Calculated properties

Calculations on a gain peak (mostly the wag of CH2 bonded to C and N) in the infrared difference spectrum (after less before, reacting groups only, field normal to the surface, 20 cm-1 line width) of the step O-H* + Hf(NEtMe)4 → O-Hf(NEtMe)3* + HNEtMe on Si(100)-(2×1), with one OH and one H on each dimer, and every OH on the same side of the row (1.2 nm² cell) with r2SCAN+rVV10 (remark: not checked against measurements; the product may have lower forms) yield an IR intensity gained per cell (single-line equivalent at equal height) of 6.0 km/mol. With r2SCAN+rVV10, we obtain for a gain peak (mostly the antisymmetric C-H stretch of CH3 bonded to N) in the infrared difference spectrum (after less before, reacting groups only, field normal to the surface, 20 cm-1 line width) of the step O-SiMe3* + ZrCp(NMe2)3 → O-Zr(C5H5)(NMe2)2* + SiMe3(NMe2) (earlier: SiMe3(NMe2) binds at O-H and loses NMe2 as HNMe2) on (101) surface of α-cristobalite SiO2 with 4.9 Q³ silanols/nm² (1.6 nm² cell) (remark: not checked against measurements; the product may have lower forms) an IR intensity gained per cell (single-line equivalent at equal height) of 45 km/mol.